| Crystal | Symmetry | System | Method | Remark | Average electron effective mass [m_e] |
|---|---|---|---|---|---|
| LuBaTe2H | P4/mmm, tetragonal | - | PBEsol | - | 0.21 |
| Cd4SSe2Te | I-42m, tetragonal | - | r²SCAN | - | 0.10 |
| Ba6MoWO12 | R-3 | - | PBEsol | doubtful | 1.57 |
| C2H6Hg2O6Te2 | C2/c, monoclinic | at 6 GPa | rVV10 | - | 0.51 |
| Pb4SrSe4S | Immm, orthorhombic | -3% biaxial strain in the (100) plane | r²SCAN | - | 0.25 |
| C7H5IO2 | P2_1, monoclinic | - | r²SCAN+rVV10+SOC | - | 4.12 |
| GaAlFe2K2H12 | C2, monoclinic | +3% biaxial strain in the (001) plane, other dimensions held | PBEsol | - | 1.30 |
| HfRb4O4 | I-42m, tetragonal | - | MS-PBEl | - | 0.58 |
| C18H8N4O2 | C2/m, monoclinic | at 2 GPa | r²SCAN+D4 | doubtful | 1.31 |
| C4H5N3S | P-1, triclinic | - | SOGGA11 | - | 2.37 |
| Al2HgPo4 | I-4, tetragonal | - | PBEsol+D3(BJ) | - | 0.04 |
| C6H16I2N2Pd | C2/c | at 1 GPa | r²SCAN+rVV10 | - | 1.06 |
| Ba2SrSn2O7 | I4/mmm | at 10 GPa | PBEsol | - | 0.38 |
| C6H3Cl2NO2 | P2_1/m, monoclinic | at 4 GPa | HSE06+D3(BJ) | - | 1.75 |
| BaSiO3 | R-3m, rhombohedral | +1.5% biaxial strain in the (0001) plane, other dimensions held | PBEsol | - | 0.40 |
| TeAsBr | P3m1, trigonal | on the lattice of TeAsI | HSE06+D3 | doubtful: two programs disagree under rev-vdW-DF2 | 0.22 |
| Sn2S3Se | P3m1, trigonal | +1% biaxial strain in the (0001) plane | r²SCAN+rVV10 | - | 0.37 |
| CdSn2Zn3O6 | P4mm | - | TASK | doubtful: the gap is so narrow that the bands may be inverted | 0.31 |
| SiGe | Cm | - | PBEsol | doubtful: the gap is so narrow that the bands may be inverted | 0.24 |
| Mg5OSe4 | Immm, orthorhombic | - | PBEsol | - | 0.17 |
| FeN3O3Br | P6_3mc, hexagonal | at 1 GPa | r²SCAN+rVV10 | doubtful | 5.21 |
| LiHTe | Pmc21 | - | WC | doubtful | 0.46 |
| C16H16N2Se4 | P-1, triclinic | - | r²SCAN+D3(BJ)+SOC | doubtful | 2.43 |
| ZnMg2O3 | P2_1/m, monoclinic | - | HLE16 | - | 0.44 |